Computed values

1. amorphous SiO2 with 4.1 OH per nm², etch step (*O)2SiF2 + HF(g) + H2O(g) → (*O)SiF3 + *OH + H2O(g) (HF breaking the Si-O back bond, with H2O as the proton's relay), at a site where one Si atom starts bonded to F at 1.58, F at 1.58, O at 1.59, O at 1.61 Å, 1.45 nm² cell: rev-vdW-DF2//r2SCAN+rVV10 (remark: not checked against measurements; one patch of a glass that a learned potential made; one site of one small amorphous model; the reference surface relaxed to a lower form; the surface is metastable, as it has a lower form) ΔE_co-ads of the two molecules prior to reaction (negative means binding) -1.22 eV, energy change of reaction, separated reactants to products after desorption -0.30 eV, energy of the separated products relative to the separated reactants, at the most favourable site found -0.53 eV, reaction energy before product desorption, relative to the separated reactants -0.99 eV